Computed values

According to r2SCAN+rVV10, a surface O atom (bonded to 3 Mo, and to Si of the adsorbate; 0.1 Å above the adsorbate-free surface's top heavy atom) beside intact adsorbed SiMe2(NMe2)2 on Mo(110) slab with a p(2×1) array of O adatoms in threefold-coordinated hollows (½ monolayer) (adsorbed at an areal density of 0.89/nm²) has a minimum O–Mo bond length of 2.07 Å, a distance from O to its farthest bonded Mo neighbor of 2.13 Å and an interatomic distance of the O-Si bond (substrate to adsorbate) of 1.91 Å.